Computed values

We ran DFT (PBEsol) on half-Heusler SnPtMg (wavelength: 633, thickness: 10) and found that its reflectance difference between polarizations at 633 nm is 0 points, its ⟨σ_abs⟩/V over the 400–700 nm band for a small sphere in H₂O is 35.5 μm² per μm³, its ⟨σ_abs⟩/V over the 700–1350 nm band for a small sphere in H₂O is 2.2 μm² per μm³ and its mean interband contribution to Im ε between 800 and 2500 nm is 22.1. When cubic ZrN is calculated with r²SCAN+rVV10, the reflectance difference between polarizations at 633 nm is 0 points. We ran r2SCAN meta-GGA on monoclinic Hf2Sc5N7 (C2/m, No. 12) and found that its reflectance difference between polarizations at 633 nm is 12 points, its mean interband contribution to Im ε between 800 and 2500 nm is 1.5, its ⟨σ_abs⟩/V over the 700–1350 nm band for a small sphere in H₂O is 37.3 μm² per μm³ and its ⟨σ_abs⟩/V over the 400–700 nm band for a small sphere in H₂O is 6.5 μm² per μm³. We ran r²SCAN+rVV10 on cubic Pd4Mg4GeSb3 (P-43m, No. 215) and found that its reflectance difference between polarizations at 633 nm is 0 points and its red-green coordinate a* minus yellow-blue coordinate b* is -13. When tetragonal Bi3Na (P4/mmm, No. 123) is calculated with r2SCAN meta-GGA, the reflectance difference between polarizations at 633 nm is 19 points. We ran r2SCAN meta-GGA on cubic WMg3ON3 (Pm-3m, No. 221) and found that its reflectance difference between polarizations at 633 nm is 0 points, its mean interband contribution to Im ε between 800 and 2500 nm is 0.5, its ⟨σ_abs⟩/V over the 700–1350 nm band for a small sphere in H₂O is 35.8 μm² per μm³ and its ⟨σ_abs⟩/V over the 400–700 nm band for a small sphere in H₂O is 6.2 μm² per μm³. When trigonal WN2H (P3m1, No. 156) is calculated with r2SCAN meta-GGA, the reflectance difference between polarizations at 633 nm is 3 points. We ran r2SCAN meta-GGA on monoclinic Tm26S33 (Cm, No. 8) (wavelength: 633, thickness: 10) and found that its reflectance difference between polarizations at 633 nm is 27 points. When Sr2YO3 (Immm) is calculated with r²SCAN+rVV10, the reflectance difference between polarizations at 633 nm is 24 points, the mean interband contribution to Im ε between 800 and 2500 nm is 2.6, the ⟨σ_abs⟩/V over the 700–1350 nm band for a small sphere in H₂O is 41.9 μm² per μm³ and the ⟨σ_abs⟩/V over the 400–700 nm band for a small sphere in H₂O is 25.6 μm² per μm³. We ran r2SCAN meta-GGA on tetragonal GaMgLi2 (P4/nmm, No. 129) and found that its reflectance difference between polarizations at 633 nm is 7 points. When tetragonal SrB5C (P4mm, No. 99) is calculated with r2SCAN meta-GGA, the reflectance difference between polarizations at 633 nm is 5 points, the mean interband contribution to Im ε between 800 and 2500 nm is 8.9, the ⟨σ_abs⟩/V over the 700–1350 nm band for a small sphere in H₂O is 8.6 μm² per μm³ and the ⟨σ_abs⟩/V over the 400–700 nm band for a small sphere in H₂O is 32.5 μm² per μm³. When rhombohedral SnAuPtMg2Sb (R3m, No. 160) is calculated with r²SCAN+rVV10, the reflectance difference between polarizations at 633 nm is 7 points and the red-green coordinate a* minus yellow-blue coordinate b* is 42. When tetragonal AcBaH4 (P4/mmm, No. 123) (wavelength: 633, thickness: 10) is calculated with r2SCAN meta-GGA, the reflectance difference between polarizations at 633 nm is 3 points. We ran DFT (PBEsol) on tetragonal ZnCuLi4Si2 (P-4m2, No. 115) (wavelength: 633, thickness: 10) and found that its reflectance difference between polarizations at 633 nm is 2 points, its ⟨σ_abs⟩/V over the 400–700 nm band for a small sphere in H₂O is 5.8 μm² per μm³, its ⟨σ_abs⟩/V over the 700–1350 nm band for a small sphere in H₂O is 18.0 μm² per μm³ and its mean interband contribution to Im ε between 800 and 2500 nm is 9.8. When tetragonal Ta3Sr2KO9 (P4/mmm, No. 123) is calculated with r2SCAN meta-GGA, the reflectance difference between polarizations at 633 nm is 8 points, the mean interband contribution to Im ε between 800 and 2500 nm is 0.3, the ⟨σ_abs⟩/V over the 700–1350 nm band for a small sphere in H₂O is 54.5 μm² per μm³ and the ⟨σ_abs⟩/V over the 400–700 nm band for a small sphere in H₂O is 4.9 μm² per μm³. When cubic IrLi2Sb (F-43m, No. 216) is calculated with r²SCAN+rVV10, the reflectance difference between polarizations at 633 nm is 0 points and the red-green coordinate a* minus yellow-blue coordinate b* is 13. We ran r²SCAN+D4 on rhombohedral ZrTe2 (R-3m, No. 166) and found that its reflectance difference between polarizations at 633 nm is 29 points. We ran r2SCAN meta-GGA on SrAg6Al4Ge2O12 (C2/m) and found that its reflectance difference between polarizations at 633 nm is 60 points, its mean interband contribution to Im ε between 800 and 2500 nm is 0.0, its ⟨σ_abs⟩/V over the 700–1350 nm band for a small sphere in H₂O is 38.5 μm² per μm³ and its ⟨σ_abs⟩/V over the 400–700 nm band for a small sphere in H₂O is 4.7 μm² per μm³. We ran r2SCAN meta-GGA on orthorhombic Hf2YCaN4 (Imma, No. 74) and found that its reflectance difference between polarizations at 633 nm is 1 points, its mean interband contribution to Im ε between 800 and 2500 nm is 0.8, its ⟨σ_abs⟩/V over the 700–1350 nm band for a small sphere in H₂O is 35.4 μm² per μm³ and its ⟨σ_abs⟩/V over the 400–700 nm band for a small sphere in H₂O is 4.3 μm² per μm³. When orthorhombic Bi3CaO7 (Pnma, No. 62) is calculated with r2SCAN meta-GGA, the reflectance difference between polarizations at 633 nm is 10 points and the red-green coordinate a* minus yellow-blue coordinate b* is 10. When tetragonal LaB2C2 (P4/mbm, No. 127) is calculated with r2SCAN meta-GGA, the reflectance difference between polarizations at 633 nm is 3 points, the mean interband contribution to Im ε between 800 and 2500 nm is 4.0, the ⟨σ_abs⟩/V over the 700–1350 nm band for a small sphere in H₂O is 19.6 μm² per μm³ and the ⟨σ_abs⟩/V over the 400–700 nm band for a small sphere in H₂O is 15.8 μm² per μm³. We ran r2SCAN meta-GGA on tetragonal SnCu2Mg2Ge (P-4m2, No. 115) and found that its reflectance difference between polarizations at 633 nm is 2 points and its red-green coordinate a* minus yellow-blue coordinate b* is 71. We ran r2SCAN meta-GGA on TiSCl (Pmmn) (wavelength: 633, thickness: 10) and found that its reflectance difference between polarizations at 633 nm is 16 points. When monoclinic Cu3K2Se3 (C2/m, No. 12) is calculated with r²SCAN+rVV10, the reflectance difference between polarizations at 633 nm is 9 points.